According to a mean-field microkinetic model on RPBE//rev-vdW-DF2 (worse than guessing on published processes), thermal (plasma-free) ALD of Ru on Ru(0001), RuF₅ + Si₂H₆ chemistry (doses: 10 Pa for 2 s then 100 Pa for 10 s, with 5 s purges) (remark: this model missed its lab check; some by-products' volatility is assumed) has a lower limit of the ALD temperature window (scanned from 50 to 400 °C) of 175 °C and an upper temperature limit of the ALD window (scanned from 50 to 400 °C) of 400 °C.